hexagonal Li3Sb [P63/mmc], Pb substituting for Li (9-fold site), 1 in 18 by DFT (PBEsol) => mean distance from the doped site to its 9 nearest neighbours 3.112 Å, change in volume per atom 2.020 %